crystal; space group; functional; remark; formation energy per atom [eV atom⁻¹]
Co2AuCuN; P4/mmm; BEEF-vdW; not the ground state; 0.2
Cu2Pb2PBi3; C2; DFT-HSE06; doubtful: it includes the strain energy of another functional's geometry; 0.2